Q: What does DFT-r2SCAN give for w-AlN (applied [0001]–[1-100] shear of +0.75%)?
A: The average nearest-neighbor distance is 1.886 angstrom, the shortest Al–neighbor distance in the first coordination shell is 1.885 angstrom and the longest Al bond length in the first coordination shell is 1.899 angstrom.

Q: What does DFT-PBEsol give for ordered Zr0.5Ti0.5GeO4 (#71) (remark: without LO-TO splitting)?
A: The top zone-centre optical mode is 806 cm^-1.